At the r2SCAN level, the (110) surface of Cu2SiSe3 (Cc) shows a surface energy of 0.33 J m⁻².